Computed values

r2SCAN gives an O atom (bonded to 2 In and 1 Ga; 3.04 Å from the defect) at an O vacancy (charge 0; the missing O was bonded to 3 In and 1 Ga; nearest metals Ga at 1.5 Å, In at 2.0 Å, In at 2.4 Å, In at 2.5 Å and Ga at 3.5 Å) in amorphous In-Ga-O with In:Ga = 1:1 (remark: not checked against measurements; a learned potential made the glass; with the core hole its sign may differ) an initial-state O 1s binding energy relative to the average for oxygen in the defect-free film of -0.20 eV and an initial-state oxygen 1s core-electron binding energy minus that of the same atom without the defect of -0.15 eV. r2SCAN predicts that an O atom (bonded to 3 Ga; 1.72 Å from the defect) at an O vacancy (charge +2; the missing O was bonded to 3 Ga; nearest metals Ga at 1.9 Å, Ga at 1.9 Å, Ga at 2.0 Å, Ga at 3.5 Å and Ga at 3.6 Å) in amorphous In-Ga-O with In:Ga = 1:5 (remark: not checked against measurements; a learned potential made the glass; without the cell's charged background, about 0.2 eV higher per unit of positive charge; with the core hole its sign may differ) has an initial-state O 1s binding energy relative to the average for oxygen in the defect-free film of -0.20 eV and an initial-state oxygen 1s core-electron binding energy minus that of the same atom without the defect of -0.14 eV. r2SCAN gives an O atom (bonded to 3 Ga; 3.64 Å from the defect) at interstitial H (charge -1; as a hydroxyl; nearest metals Zn at 2.3 Å, Zn at 2.4 Å, In at 2.6 Å, Ga at 2.6 Å and Ga at 2.7 Å) in amorphous mixed oxide of indium, gallium and zinc in the atomic proportions 2:3:1 (remark: not checked against measurements; a learned potential made the glass; metals trap two of the electrons, and in HSE06 such forms are almost never as stable as charge +1; includes a lasting rearrangement of the glass; without the cell's charged background, about 0.2 eV higher per unit of positive charge; with the core hole its sign may differ) an initial-state O 1s binding energy relative to the average for oxygen in the defect-free film of 0.66 eV and an initial-state oxygen 1s core-electron binding energy minus that of the same atom without the defect of 0.20 eV. r2SCAN predicts that an O atom (bonded to 2 Ga and 1 Zn; 2.69 Å from the defect) at an O vacancy holding one H (charge +1; as H on metal; the missing O was bonded to 1 In and 2 Ga; nearest metals Ga at 1.6 Å, Ga at 2.8 Å, In at 2.8 Å, In at 2.9 Å and Zn at 3.2 Å) in amorphous mixed oxide of indium, gallium and zinc in the atomic proportions 1:2:1 (remark: not checked against measurements; a learned potential made the glass; without the cell's charged background, about 0.2 eV higher per unit of positive charge; with the core hole its sign may differ) has an initial-state O 1s binding energy relative to the average for oxygen in the defect-free film of -0.01 eV and an initial-state oxygen 1s core-electron binding energy minus that of the same atom without the defect of -0.01 eV.